Simulation summary

DFT (r2SCAN) predicts that a Cd-on-Y substitution (Cd_Y) (site 1 of 2) in cubic Y2O3 (1 out of 16) has a substitution energy of 8.5 eV.

HISS predicts that the (001) surface of Y2GaTe (Cmcm) (6.2 Å film) has an electron work function of 2.9 eV.

HSE12 predicts that the (010) surface plane of intermetallic AuAg4In (Cmmm) (12.5 Å thick film) has an electron work function of 4.0 eV.

TM predicts that ScRhZn4 (F-43m) has a calculated largest gap near EF of 0.423 eV and a calculated HOMO-LUMO gap of 0.423 eV.

PET-OMAD-S (machine-learned potential) gives Ti2VC2 (C2/m) a mean atomic volume of 11 Å³/atom.

DFT (r2SCAN) gives the (11-20) surface of Hf3ZrBi2P2 (P3m1) (3.8 Å film) a ⟨dNN⟩ of 2.625 Å, a distance between the top and bottom atomic planes of the slab of 3.551 Å and a minimum atomic pair distance r_min of 2.508 Å.

PET-OMat-S (machine-learned potential) gives the (10-10) surface plane of Hf2ZrC2N (P-3m1) (8.4 Å thick film) an E_surf of 3.4 J/m^2.

DFT (r2SCAN) gives a vanadium-on-Ti substitution (site 1 of 3) in TaTi5C4Si2 (P-3m1) (1 out of 20) a unit-cell parameter a of 3.075 Å, a unit-cell parameter c of 17.71 Å, a mean dopant–neighbour distance over the 3 closest atoms of 2.028 Å and a relative change in volume per atom of -0.646 %.